{"compound": "rhombohedral barium titanate", "system": "at 15 GPa", "experiment": "BaTiO3 (trigonal perovskite, R3m) at ambient pressure: static permittivity = 500 (173 to 203 K, approximate, below 100 MHz)", "method": "PBE", "remark": "doubtful", "static k value": 621.7}
{"compound": "CuPt-ordered AlInP₂", "method": "PBE", "static k value": 12.1}
{"compound": "GaAl3O6", "space_group": "R-3", "system": "-2% biaxial strain in the (0001) plane", "method": "PBEsol", "static k value": 9.3}
{"compound": "GeO₄Sn", "space_group": "Cmmm", "method": "PBE", "remark": "doubtful", "static k value": 14.6}
{"compound": "C₅Si₄Sn", "space_group": "P3m1", "system": "+4.5% uniaxial strain along [11-20], other dimensions held", "method": "PBEsol", "static k value": 11.6}
{"compound": "Li₅O₅Sb", "space_group": "C2/m", "system": "-1.5% uniaxial strain along [001]", "method": "PBEsol", "static k value": 11.0}
{"compound": "S₃Se₂Zn₅", "space_group": "R3m", "system": "at 1 GPa", "method": "PBEsol", "static k value": 9.3}
{"compound": "YAlO₃ (yttrium orthoaluminate)", "space_group": "R32", "system": "at 2 GPa", "experiment": "YAlO3 (Pnma) at ambient pressure: static permittivity = 16 (298 K)", "method": "PBEsol", "static k value": 17.7}
{"compound": "rutile-type calcium bromide", "space_group": "P4₂/mnm", "method": "PBE+D3(BJ)", "static k value": 7.7}
{"compound": "SiO₂ (silica)", "space_group": "P6₂22", "experiment": "SiO2 (amorphous, fused quartz): static permittivity = 3.78 (at 1 kHz)", "method": "PBEsol", "static k value": 4.6}
{"compound": "marcasite-type osmium diphosphide", "system": "+1% uniaxial strain along [100]", "method": "r2SCAN", "remark": "doubtful", "static k value": 27.7}
{"compound": "wurtzite GaP", "space_group": "P63mc", "experiment": "GaP (F-43m): static permittivity = 10.7 (table mostly at 300 K)", "method": "PBE", "remark": "doubtful", "static k value": 12.5}
{"compound": "InGaAl2O6", "space_group": "R3", "system": "at 7.5 GPa", "method": "PBEsol", "static k value": 11.6}
{"compound": "BaCClNS", "space_group": "P2₁/m", "system": "+3% uniaxial strain along [010]", "method": "PBE", "static k value": 8.4}
{"compound": "MgS", "space_group": "P3m1", "system": "+2% biaxial strain in the (0001) plane, other dimensions held", "experiment": "unstrained MgS (rock salt, Fm-3m): static permittivity = 11", "method": "r2SCAN", "static k value": 6.6}
{"compound": "HSeY", "space_group": "P6̄m2", "method": "PBE", "static k value": 14.6}
{"compound": "wurtzite AlAs", "space_group": "P63mc", "experiment": "AlAs (zincblende, F-43m): static permittivity = 10 (low frequency)", "method": "PBE", "static k value": 11.5}
{"compound": "Al₂GaN₄Sc", "space_group": "P4̄2m", "method": "PBEsol", "static k value": 10.4}
{"compound": "CsCl-type cesium bromide", "space_group": "Pm3̄m", "system": "-2.4% biaxial strain in the (110) plane", "experiment": "unstrained CsBr (Pm-3m): static permittivity = 6.51 (298 K, at 1 MHz)", "method": "PBEsol", "static k value": 7.4}
{"compound": "Al₂GaP₃", "space_group": "I4̄m2", "method": "PBEsol", "static k value": 11.2}
{"compound": "beta-NaS", "space_group": "P63/mmc", "system": "+1% biaxial strain in the (0001) plane", "method": "PBEsol", "remark": "doubtful", "static k value": 8.1}
{"compound": "wurtzite copper(I) iodide", "system": "+3% uniaxial strain along [0001], other dimensions held", "experiment": "unstrained CuI (F-43m): static permittivity = 6.5", "method": "PBE", "remark": "doubtful", "static k value": 8.1}
{"compound": "wurtzite magnesium telluride", "system": "+3% uniaxial strain along [1-100]", "experiment": "unstrained MgTe (β, wurtzite, P63mc): static permittivity = 6.1", "method": "PBEsol", "static k value": 8.0}
{"compound": "B1 cesium chloride", "system": "+0.5% uniaxial strain along [111]", "experiment": "unstrained CsCl (Pm-3m): static permittivity = 7.2 (infrared reflectivity oscillator fit)", "method": "PBEsol", "static k value": 6.1}